Computed values

When the reactant complex of the gas-phase protolysis MoBr4 + (CH3)2NNH2 → Mo(CH3N(CH3)NH)Br3 + HBr (triplet) is calculated with ωB97X-D3(BJ), the length of the Mo–Br bond that is cleaved in the reaction is 2.52 Å, the Mayer bond order of the Mo–Br bond broken in the reaction is 0.91, the length of the H–N bond that is cleaved in the reaction is 1.02 Å, the Mayer bond order of the H–N bond broken in the reaction is 0.91, the r_Mo–N (bond formed during the reaction) is 2.13 Å and the Mayer bond order of the new Mo–N bond made by the reaction is 0.91.